Simulation summary

triclinic Zn4CdMgSe4STe (space group P1) by LDA (remark: doubtful: it includes the strain energy of another functional's geometry) → formation energy referenced to the P1 phases of Mg2Zn4Se4STe and Cd2Zn4Se4STe 3.856 meV per atom